crystal & system & theory & remark & activation energy from the adsorbed state [eV] & E$_{TS}$ (relative to separated reactants) [eV] & reverse barrier height [eV] & overall activation energy (maximum energy increase from any state to any subsequent state) [eV] \\
\hline
(0001) face of alpha-quartz SiO$_{2}$ bearing 9.7 fluorine atoms per square nanometer & etch step (*O)SiF3 + CF2(g) → SiF3-CF2-*O (CF2 inserting into the Si-O back bond; once the site has reacted with 1 HF), 1.44 nm² supercell & HSE06-D3(BJ)//r2SCAN+rVV10 & r2SCAN+rVV10 missed its lab check on barriers & 1.27 & 1.08 & 1.63 & 1.27 \\